Simulation summary

TlVMo3S8 (P-6m2); r²SCAN+rVV10; bulk modulus B: 43 GPa
RhPtAg2Cd4 (P4/mmm); r²SCAN+rVV10; bulk modulus B: 118 GPa
PtSnS (Pca21); r²SCAN+rVV10; bulk modulus B: 132 GPa
TiPb2O6 (P4_2/mnm, no. 136); r²SCAN; bulk modulus B: 172 GPa
VClF2 (Cc, no. 9); r²SCAN+U; bulk modulus B: 42 GPa
ReBiO4 (Cmcm, no. 63); r²SCAN; bulk modulus B: 148 GPa
barium zirconium borate (BaZr(BO3)2) (R-3, no. 148); r²SCAN; bulk modulus B: 97 GPa
BiCuCa (P6_3mc, no. 186); r²SCAN+rVV10; bulk modulus B: 37 GPa
Ba2ZrB4O10 (C2); r²SCAN; bulk modulus B: 158 GPa
TlTe (I4/mcm); r²SCAN+rVV10; bulk modulus B: 27 GPa
CrB-type strontium monogermanide; r²SCAN; bulk modulus B: 42 GPa
GdMgAu2 (Fm-3m); r²SCAN+rVV10; bulk modulus B: 93 GPa